Calculations on CB electrons in CsTbS2 (P63/mmc) with r2SCAN + SOC yield a thermoelectric power (TEP) at 900 K with doping of 1e+18 per cubic centimetre of -658 μV K⁻¹, a thermoelectric power (TEP) at 900 K with doping of 1e+19 per cubic centimetre of -460 μV K⁻¹, a thermoelectric power (TEP) at 900 K with doping of 1e+20 per cubic centimetre of -265 μV K⁻¹ and a thermoelectric power (TEP) at 900 K with doping of 1e+21 per cubic centimetre of -98 μV K⁻¹. With r2SCAN+U + SOC, we obtain for CB electrons in Na2NiO2 (Cmc21) a thermoelectric power (TEP) at 900 K with doping of 1e+18 per cubic centimetre of -865 μV K⁻¹, a thermoelectric power (TEP) at 900 K with doping of 1e+19 per cubic centimetre of -666 μV K⁻¹, a thermoelectric power (TEP) at 900 K with doping of 1e+20 per cubic centimetre of -468 μV K⁻¹ and a thermoelectric power (TEP) at 900 K with doping of 1e+21 per cubic centimetre of -269 μV K⁻¹. Calculations on holes in Na8SnSi6O18 (R-3m) with r2SCAN + SOC (remark: The holes are so heavy that they may hop rather than move in bands, which the calculation assumes) yield a thermoelectric power (TEP) at 900 K with doping of 1e+18 per cubic centimetre of 887 μV K⁻¹, a thermoelectric power (TEP) at 900 K with doping of 1e+19 per cubic centimetre of 689 μV K⁻¹, a thermoelectric power (TEP) at 900 K with doping of 1e+20 per cubic centimetre of 490 μV K⁻¹ and a thermoelectric power (TEP) at 900 K with doping of 1e+21 per cubic centimetre of 291 μV K⁻¹. With HSE06 + SOC, we obtain for CB electrons in Ba2Mg2As2O (C2/m) a thermoelectric power (TEP) at 900 K with doping of 1e+18 per cubic centimetre of -527 μV K⁻¹, a thermoelectric power (TEP) at 900 K with doping of 1e+19 per cubic centimetre of -331 μV K⁻¹ and a thermoelectric power (TEP) at 900 K with doping of 1e+20 per cubic centimetre of -156 μV K⁻¹. Calculations on electrons in R-Nb2O5 (C2/m) with r2SCAN + SOC yield a thermoelectric power (TEP) at 900 K with doping of 1e+18 per cubic centimetre of -640 μV K⁻¹, a thermoelectric power (TEP) at 900 K with doping of 1e+19 per cubic centimetre of -443 μV K⁻¹, a thermoelectric power (TEP) at 900 K with doping of 1e+20 per cubic centimetre of -254 μV K⁻¹ and a thermoelectric power (TEP) at 900 K with doping of 1e+21 per cubic centimetre of -119 μV K⁻¹. With r2SCAN + SOC, we obtain for CB electrons in AgAl3As2Se2 (P-4m2) a thermoelectric power (TEP) at 900 K with doping of 1e+18 per cubic centimetre of -529 μV K⁻¹, a thermoelectric power (TEP) at 900 K with doping of 1e+19 per cubic centimetre of -341 μV K⁻¹, a thermoelectric power (TEP) at 900 K with doping of 1e+20 per cubic centimetre of -198 μV K⁻¹ and a thermoelectric power (TEP) at 900 K with doping of 1e+21 per cubic centimetre of -105 μV K⁻¹. With r2SCAN + SOC, we obtain for electrons in HgCdTe2 (P-4m2) (remark: The undoped crystal's own electrons and holes change the coefficient by 10 μV/K or more up to 10¹⁸ per cm³ at 600 K and up to 10¹⁹ at 900 K, and the second set's often at heavier doping and lower temperature too. Those values hang on the gap, and on giving electrons and holes the same relaxation time. r2SCAN usually makes a gap too narrow. HSE06 gives these bands a gap of 0.45 eV) a thermoelectric power (TEP) at 900 K with doping of 1e+18 per cubic centimetre of -89 μV K⁻¹ and a thermoelectric power (TEP) at 900 K with doping of 1e+19 per cubic centimetre of -106 μV K⁻¹. Calculations on CB electrons in Sr3Mg2Cu2Sb4 (P-3m1) with r2SCAN + SOC (remark: The undoped crystal's own electrons and holes change the coefficient by 10 μV/K or more up to 10¹⁹ per cm³ at 600 K and up to 10²⁰ at 900 K, and the second set's often at heavier doping and lower temperature too. Those values, of which some even have their sign reversed, hang on the gap, and on giving electrons and holes the same relaxation time. r2SCAN usually makes a gap too narrow. HSE06 gives these bands a gap of 0.60 eV) yield a thermoelectric power (TEP) at 900 K with doping of 1e+18 per cubic centimetre of 45 μV K⁻¹, a thermoelectric power (TEP) at 900 K with doping of 1e+19 per cubic centimetre of -109 μV K⁻¹, a thermoelectric power (TEP) at 900 K with doping of 1e+20 per cubic centimetre of -294 μV K⁻¹ and a thermoelectric power (TEP) at 900 K with doping of 1e+21 per cubic centimetre of -140 μV K⁻¹. With HSE06 + SOC, we obtain for holes in Ba2AlSbO6 (Fm-3m) a thermoelectric power (TEP) at 900 K with doping of 1e+18 per cubic centimetre of 847 μV K⁻¹, a thermoelectric power (TEP) at 900 K with doping of 1e+19 per cubic centimetre of 648 μV K⁻¹, a thermoelectric power (TEP) at 900 K with doping of 1e+20 per cubic centimetre of 450 μV K⁻¹ and a thermoelectric power (TEP) at 900 K with doping of 1e+21 per cubic centimetre of 255 μV K⁻¹. With HSE06 + SOC, we obtain for electrons in Cu2ZnSnS4 (P-42c) a thermoelectric power (TEP) at 900 K with doping of 1e+18 per cubic centimetre of -440 μV K⁻¹, a thermoelectric power (TEP) at 900 K with doping of 1e+19 per cubic centimetre of -252 μV K⁻¹ and a thermoelectric power (TEP) at 900 K with doping of 1e+20 per cubic centimetre of -124 μV K⁻¹. With r2SCAN + SOC, we obtain for holes in ordered Mg0.5Zn0.5SiP2 (I-4) a thermoelectric power (TEP) at 900 K with doping of 1e+18 per cubic centimetre of 740 μV K⁻¹, a thermoelectric power (TEP) at 900 K with doping of 1e+19 per cubic centimetre of 542 μV K⁻¹, a thermoelectric power (TEP) at 900 K with doping of 1e+20 per cubic centimetre of 348 μV K⁻¹ and a thermoelectric power (TEP) at 900 K with doping of 1e+21 per cubic centimetre of 174 μV K⁻¹. With HSE06 + SOC, we obtain for electrons in Mg2CdTe3 (Cc) a thermoelectric power (TEP) at 900 K with doping of 1e+18 per cubic centimetre of -413 μV K⁻¹, a thermoelectric power (TEP) at 900 K with doping of 1e+19 per cubic centimetre of -223 μV K⁻¹ and a thermoelectric power (TEP) at 900 K with doping of 1e+20 per cubic centimetre of -86 μV K⁻¹.